Simulation summary

ScZnSe₂ [P4/mmm] by HSE06 hybrid DFT -> DOS within ~0.2 eV of EF 0.330 states/eV per atom, ⟨vF⟩ 7.755 10⁵ m/s
AgRbAsCl₆ [C2] by DFT (PBEsol) (remark: doubtful: the average over energy may be far from the value at the Fermi level itself, and can even change the other way) -> DOS within ~0.2 eV of EF 0.575 states/eV per atom
Zr₃STe₅ [P3m1] by HISS -> DOS within ~0.2 eV of EF 0.092 states/eV per atom
Zn₄PbTe₃Se₂ [C2/m] by r²SCAN+SOC -> DOS within ~0.2 eV of EF 0.113 states/eV per atom
TiHfBS [P-3m1] by DFT (PBEsol) -> DOS within ~0.2 eV of EF 0.484 states/eV per atom, Hill shear modulus 117.5 GPa, aggregate Young's modulus Y (VRH) 283.5 GPa, elastic constant C11 288.3 GPa, elastic constant C12 89.52 GPa, elastic constant C13 94.12 GPa
Ti2SSeTe2 [Pm] by LDA+SOC -> DOS within ~0.2 eV of EF 0.445 states/eV per atom
Ag₂Pt₃ [P-3m1] by DFT-LDA -> DOS within ~0.2 eV of EF 0.825 states/eV per atom
AuLuSi [P6₃mc] by AM05 -> DOS within ~0.2 eV of EF 0.240 states/eV per atom
CaMg6Sc [P-6m2] by r²SCAN-L -> DOS within ~0.2 eV of EF 0.781 states/eV per atom
Cd₂CaSr [Amm2] by HSE06 hybrid DFT -> DOS within ~0.2 eV of EF 0.677 states/eV per atom, ⟨vF⟩ 5.138 10⁵ m/s
SnAuNi₂ [Fm-3m] by PBEsol+SOC -> DOS within ~0.2 eV of EF 0.543 states/eV per atom
TiZrTe₄ [P2/m], +3.6% shear strain between [010] and [100] by rVV10 (remark: doubtful) -> DOS within ~0.2 eV of EF 0.384 states/eV per atom